AgAlO2 in Pna21; HSE06@PBE; calculated band gap 2.3 eV; vs lab value: band gap 2.95 eV (orthorhombic β)
MgZnSiO4 in Imma; PBEsol; calculated band gap 3.1 eV
NaNbO3 in R3c, (11-20) surface, 10.8 Å film; LDA; calculated band gap 2.6 eV; vs lab value: bulk NaNbO3 (Pbcm): band gap 3.48 eV
Mo2SSe3 in Cm, two-dimensional crystal, 2 layers; HSE06@PBE; calculated band gap 1.6 eV
WP, (100) thin film, about 8 Å thick, with Bi for the outermost P; RPBE; calculated band gap 0.0 eV
SrCdSbF (100) surface in P4/nmm, 8.9 Å film; HSE06@PBE; calculated band gap 1.0 eV
Sn5Si3 in P-43m; r²SCAN (remark: doubtful: so small a gap may close between the k-points); calculated band gap 0.0 eV
Al4P2AsSb in Cm; HSE06; calculated band gap 1.5 eV